First-principles data

the gas-phase ion-pair formation e⁻ + AlEtCl2 → AlEtCl⁺ + Cl⁻ + e⁻ was studied in B2GP-PLYP-D3(BJ)//ωB97X-D3(BJ) (remark: not checked against measurements), where its thermochemical threshold at 0 K equals 8.34 eV.

Within r2SCAN (VASP), Ti substituting for Si at the (0001) single Shockley-type stacking fault, (3,1) in Zhdanov notation, in hexagonal silicon carbide (P63mc, hexagonal) (polytype 4H, Zhdanov numbers along the outward normal of the Si face, net charge 0) is found to have a ΔV_rel at a site remote from the fault plane of 5.4 Å³.

the gas-phase dissociative ionization e⁻ + Si(OH)3(OEt) → Si(OH)2(OEt)⁺ + OH + 2 e⁻ was studied in ωB97M-V//ωB97X-D3(BJ) (remark: not checked against measurements), where its thermochemical threshold at 0 K equals 12.16 eV.

Within r²SCAN, fluorine at an interstitial site in hexagonal ruthenium (P63/mmc, hexagonal) (at 1 bar F2, assuming no compound formation) (remark: not checked against measurements) is found to have a base-10 logarithm of the solid solubility of fluorine at 100 °C in atoms per matrix atom of -47.2, a base-10 logarithm of the solid solubility of fluorine at 400 °C in atoms per matrix atom of -28.2 and a base-10 logarithm of the solid solubility of fluorine at 800 °C in atoms per matrix atom of -19.3.